Simulation summary

When the reaction Si-H* + AlCl3 → Si-Cl* + AlHCl2 (ligand's swap with surface hydrogen) on Si(100)-(2×1):H (one H per dimer atom) (A_cell = 1.18 nm²) is calculated with transition-state theory on RPBE//r2SCAN+rVV10 (remark: not checked against measurements), the log10 of the rate of crossing the barrier in s⁻¹ (from the gas at 1 Torr, per free site, 100 °C) is -12.8, the log10 of the rate of crossing the barrier in s⁻¹ (from the gas at 1 Torr, per free site, 200 °C) is -9.9, the log10 of the rate of crossing the barrier in s⁻¹ (from the gas at 1 Torr, per free site, 300 °C) is -7.9 and the log10 of the rate of crossing the barrier in s⁻¹ (from the gas at 1 Torr, per free site, 400 °C) is -6.5.

We ran transition-state theory on HSE06-D3(BJ)//r2SCAN+rVV10 on the reaction O-WCl5* + H2O → O-WCl4(OH)* + HCl (co-reactant's ligand exchange; following O-H* + WCl6 → O-WCl5* + HCl; the grafted W is bonded to one O of the surface) on α-cristobalite SiO2(101) at a hydroxyl coverage of 4.9 nm⁻² (one OH per silanol Si) (A_cell = 1.63 nm²) (remark: r2SCAN+rVV10 missed its lab check on barriers) and found that its log10 of the rate of crossing the barrier in s⁻¹ (from the gas at 1 Torr, per free site, 100 °C) is -6.4, its log10 of the rate of crossing the barrier in s⁻¹ (from the gas at 1 Torr, per free site, 200 °C) is -4.8, its log10 of the rate of crossing the barrier in s⁻¹ (from the gas at 1 Torr, per free site, 300 °C) is -3.7, its log10 of the rate of crossing the barrier in s⁻¹ (from the gas at 1 Torr, per free site, 400 °C) is -2.9, its log10 of the rate constant of crossing the barrier in s⁻¹ (from the adsorbed state, 100 °C) is -5.1 and its log10 of the rate constant of crossing the barrier in s⁻¹ (from the adsorbed state, 200 °C) is -1.4.

We ran transition-state theory on HSE06-D3(BJ)//r2SCAN+rVV10 with a ωB97M-V cluster correction on the reaction SiH3Cl(g) → SiH3* + Cl* (dissociative adsorption; SiH3 goes to the Ge atom and Cl to the Sn atom) at neighbouring atoms of two dimers in one row (bare Ge and bare Sn) on otherwise H-covered Ge(001)-2×1 (2.56 nm² cell) (remark: r2SCAN+rVV10 missed its lab check on barriers) and found that its log10 of the rate of crossing the barrier in s⁻¹ (from the gas at 1 Torr, per free site, 300 °C) is 1.0, its log10 of the rate of crossing the barrier in s⁻¹ (from the gas at 1 Torr, per free site, 400 °C) is 1.2, its log10 of the rate of crossing the barrier in s⁻¹ (from the gas at 1 Torr, per free site, 500 °C) is 1.3, its log10 of the rate constant of crossing the barrier in s⁻¹ (from the adsorbed state, 300 °C) is 6.7, its log10 of the rate constant of crossing the barrier in s⁻¹ (from the adsorbed state, 400 °C) is 7.5 and its log10 of the rate constant of crossing the barrier in s⁻¹ (from the adsorbed state, 500 °C) is 8.0.

We ran transition-state theory on HSE06-D3(BJ)//r2SCAN+rVV10 on the etch step (*N)3Si(NH2) + HCl(g) → (*N)3SiCl + NH3(g) (HCl replacing NH2) on β-Si3N4(10-10) surface with 4.5 NH2 groups and 4.5 NH groups per nm² (A_cell = 1.32 nm²) (remark: r2SCAN+rVV10 missed its lab check on barriers; a higher saddle may lie on the way; a lower path may exist; the saddle covers only a later part of the step) and found that its log10 of the rate of crossing the barrier in s⁻¹ (from the gas at 1 Torr, per free site, 600 °C) is 1.8.

When the reaction N2H4 → NHNH2* + H* (dissociative adsorption) on InAs(110) clean surface (in-plane supercell area 1.57 nm²) is calculated with transition-state theory on rev-vdW-DF2//r2SCAN+rVV10 (remark: r2SCAN+rVV10 missed its lab check on barriers), the log10 of the rate of crossing the barrier in s⁻¹ (from the gas at 1 Torr, per free site, 200 °C) is -6.0, the log10 of the rate of crossing the barrier in s⁻¹ (from the gas at 1 Torr, per free site, 300 °C) is -4.8, the log10 of the rate of crossing the barrier in s⁻¹ (from the gas at 1 Torr, per free site, 400 °C) is -3.9, the log10 of the rate constant of crossing the barrier in s⁻¹ (from the adsorbed state, 100 °C) is -10.5, the log10 of the rate constant of crossing the barrier in s⁻¹ (from the adsorbed state, 200 °C) is -5.8 and the log10 of the rate constant of crossing the barrier in s⁻¹ (from the adsorbed state, 300 °C) is -2.7.

We ran transition-state theory on HSE06-D3(BJ)//r2SCAN+rVV10 on the etch step CF3I(g) → CF3 (on 1 Ga) + I (on 1 Ga), where the CF3 is held only through its F, with no bond from its C to the surface (CF3I breaking its C-I bond) on pristine GaN(10-10) (A_cell = 0.99 nm²) (remark: not checked against measurements) and found that its log10 of the rate of crossing the barrier in s⁻¹ (from the gas at 1 Torr, per free site, 250 °C) is -0.5, its log10 of the rate of crossing the barrier in s⁻¹ (from the gas at 1 Torr, per free site, 600 °C) is 0.9, its log10 of the rate constant of crossing the barrier in s⁻¹ (from the adsorbed state, 25 °C) is -8.6, its log10 of the rate constant of crossing the barrier in s⁻¹ (from the adsorbed state, 250 °C) is 1.0 and its log10 of the rate constant of crossing the barrier in s⁻¹ (from the adsorbed state, 600 °C) is 6.1.

When the reaction GeH3CH3(g) → GeH2CH3* + H* (dissociative adsorption; GeH2CH3 goes to the Ge rest atom and H to the Ge adatom) at an adatom and the nearest rest atom (bare Ge and bare Ge) on clean Ge(111)-2×2 with adatoms (1.66 nm² cell) is calculated with transition-state theory on rev-vdW-DF2//r2SCAN+rVV10 (remark: r2SCAN+rVV10 missed its lab check on barriers; a lower path may exist), the log10 of the rate of crossing the barrier in s⁻¹ (from the gas at 1 Torr, per free site, 300 °C) is -3.6, the log10 of the rate of crossing the barrier in s⁻¹ (from the gas at 1 Torr, per free site, 400 °C) is -2.9, the log10 of the rate of crossing the barrier in s⁻¹ (from the gas at 1 Torr, per free site, 500 °C) is -2.3, the log10 of the rate constant of crossing the barrier in s⁻¹ (from the adsorbed state, 300 °C) is 4.0, the log10 of the rate constant of crossing the barrier in s⁻¹ (from the adsorbed state, 400 °C) is 5.0 and the log10 of the rate constant of crossing the barrier in s⁻¹ (from the adsorbed state, 500 °C) is 5.7.

When the reaction O-Si(OEt)3* + H2O → O-Si(OH)(OEt)2* + EtOH (co-reactant's ligand exchange; following O-H* + Si(OEt)4 → O-Si(OEt)3* + EtOH; the grafted Si is bonded to one O of the surface) on α-Al2O3(0001) bearing 15.3 bridging OH per nm² (hydroxylated) (A_cell = 1.37 nm²) is calculated with transition-state theory on rev-vdW-DF2//r2SCAN+rVV10 (remark: r2SCAN+rVV10 missed its lab check on barriers), the log10 of the rate of crossing the barrier in s⁻¹ (from the gas at 1 Torr, per free site, 100 °C) is -12.6, the log10 of the rate of crossing the barrier in s⁻¹ (from the gas at 1 Torr, per free site, 200 °C) is -9.8, the log10 of the rate of crossing the barrier in s⁻¹ (from the gas at 1 Torr, per free site, 300 °C) is -7.9, the log10 of the rate of crossing the barrier in s⁻¹ (from the gas at 1 Torr, per free site, 400 °C) is -6.6, the log10 of the rate constant of crossing the barrier in s⁻¹ (from the adsorbed state, 100 °C) is -9.4 and the log10 of the rate constant of crossing the barrier in s⁻¹ (from the adsorbed state, 200 °C) is -5.1.

We ran transition-state theory on RPBE//r2SCAN+rVV10 on the reaction H2Se(g) → SeH* + H* (dissociative adsorption; SeH goes to the Ga atom and H to the Sb atom) at two bonded surface atoms (bare Ga and bare Sb) on bare GaSb(110) surface (in-plane supercell area 1.58 nm²) (remark: r2SCAN+rVV10 missed its lab check on barriers) and found that its log10 of the rate of crossing the barrier in s⁻¹ (from the gas at 1 Torr, per free site, 400 °C) is -2.3, its log10 of the rate of crossing the barrier in s⁻¹ (from the gas at 1 Torr, per free site, 550 °C) is -1.4 and its log10 of the rate of crossing the barrier in s⁻¹ (from the gas at 1 Torr, per free site, 700 °C) is -0.8.

We ran transition-state theory on RPBE//r2SCAN+rVV10 on the reaction PH3(g) + Cl* → PH2* + HCl(g) (exchange with a surface group; the molecule's H atom bonds to the surface group's Cl atom, and the rest of the molecule stays on the surface) at a surface In atom on InSb (110) surface, otherwise clean (H* on an Sb next to the site, 1.80 nm² cell) (remark: not checked against measurements; the barrier may be largely the molecule's release from another site; the products lie above the transition state; the saddle may be that of another motion) and found that its log10 of the rate of crossing the barrier in s⁻¹ (from the gas at 1 Torr, per free site, 300 °C) is -5.2, its log10 of the rate of crossing the barrier in s⁻¹ (from the gas at 1 Torr, per free site, 400 °C) is -3.9, its log10 of the rate of crossing the barrier in s⁻¹ (from the gas at 1 Torr, per free site, 500 °C) is -2.9, its log10 of the rate constant of crossing the barrier in s⁻¹ (from the adsorbed state, 300 °C) is 3.5 and its log10 of the rate constant of crossing the barrier in s⁻¹ (from the adsorbed state, 400 °C) is 4.9.

We ran transition-state theory on r2SCAN+rVV10 on the reaction O-ZrCl3* + H2O → O-ZrCl2(OH)* + HCl (co-reactant's ligand exchange; following O-H* + ZrCl4 → O-ZrCl3* + HCl; the grafted Zr is bonded to one O and one OH of the surface) on amorphous HfO2 with 6.7 OH per nm² (1.19 nm² cell) (remark: this method missed its lab check on barriers; a higher saddle may lie on the way; one patch of a glass that a learned potential made; the barrier may be largely the molecule's release from another site; the products lie above the transition state; the saddle may be that of another motion) and found that its log10 of the rate of crossing the barrier in s⁻¹ (from the gas at 1 Torr, per free site, 200 °C) is 3.7, its log10 of the rate of crossing the barrier in s⁻¹ (from the gas at 1 Torr, per free site, 300 °C) is 3.9, its log10 of the rate of crossing the barrier in s⁻¹ (from the gas at 1 Torr, per free site, 400 °C) is 4.0, its log10 of the rate constant of crossing the barrier in s⁻¹ (from the adsorbed state, 100 °C) is 1.0, its log10 of the rate constant of crossing the barrier in s⁻¹ (from the adsorbed state, 200 °C) is 4.1 and its log10 of the rate constant of crossing the barrier in s⁻¹ (from the adsorbed state, 300 °C) is 6.1.

We ran transition-state theory on ωB97M-V//r2SCAN+rVV10 on the ligand transfer F* + SiH2Cl2 → Cl* + SiH2FCl, which hands Cl to a top Li atom (originally bonded to 5 F) on LiF(100) (1.18 nm² slab cell) (remark: r2SCAN+rVV10 missed its lab check on barriers; a higher saddle may lie on the way; a lower path may exist; the saddle may be that of another motion) and found that its log10 of the rate of crossing the barrier in s⁻¹ (from the gas at 1 Torr, per free site, 150 °C) is -8.4, its log10 of the rate of crossing the barrier in s⁻¹ (from the gas at 1 Torr, per free site, 250 °C) is -6.5, its log10 of the rate of crossing the barrier in s⁻¹ (from the gas at 1 Torr, per free site, 350 °C) is -5.2, its log10 of the rate constant of crossing the barrier in s⁻¹ (from the adsorbed state, 150 °C) is -0.6, its log10 of the rate constant of crossing the barrier in s⁻¹ (from the adsorbed state, 250 °C) is 1.8 and its log10 of the rate constant of crossing the barrier in s⁻¹ (from the adsorbed state, 350 °C) is 3.5.

When the etch step (*Ge)2(*GeH)Si(OH) + HF(g) → (*Ge)(*GeH)SiF(OH) + *GeH (HF breaking the Si-Ge back bond) on Si0.5Ge0.5(100) with Si–OH and Ge–H on every dimer, alternating between the two sides of the row (site: Si, initial bonds: O 1.66 Å, Ge 2.38 Å, Ge 2.39 Å, Ge 2.46 Å, bond broken: 2.38 Å, cell area: 1.22 nm²) is calculated with transition-state theory on rev-vdW-DF2//r2SCAN+rVV10 (remark: r2SCAN+rVV10 missed its lab check on barriers; one random arrangement of the alloy), the log10 of the rate of crossing the barrier in s⁻¹ (from the gas at 1 Torr, per free site, 250 °C) is -6.1, the log10 of the rate of crossing the barrier in s⁻¹ (from the gas at 1 Torr, per free site, 600 °C) is -2.5, the log10 of the rate constant of crossing the barrier in s⁻¹ (from the adsorbed state, 25 °C) is -12.6, the log10 of the rate constant of crossing the barrier in s⁻¹ (from the adsorbed state, 250 °C) is -1.6 and the log10 of the rate constant of crossing the barrier in s⁻¹ (from the adsorbed state, 600 °C) is 4.2.

We ran transition-state theory on rev-vdW-DF2//r2SCAN+rVV10 on the etch step CH3Cl(g) → CH3 (on 1 P) + Cl (on 1 Ga) (CH3Cl breaking its C-Cl bond) on clean GaP(110) surface (1.25 nm² slab cell) (remark: not checked against measurements) and found that its log10 of the rate of crossing the barrier in s⁻¹ (from the gas at 1 Torr, per free site, 25 °C) is -1.7, its log10 of the rate of crossing the barrier in s⁻¹ (from the gas at 1 Torr, per free site, 250 °C) is -0.2, its log10 of the rate of crossing the barrier in s⁻¹ (from the gas at 1 Torr, per free site, 600 °C) is 0.8, its log10 of the rate constant of crossing the barrier in s⁻¹ (from the adsorbed state, 25 °C) is 1.2, its log10 of the rate constant of crossing the barrier in s⁻¹ (from the adsorbed state, 250 °C) is 5.8 and its log10 of the rate constant of crossing the barrier in s⁻¹ (from the adsorbed state, 600 °C) is 8.3.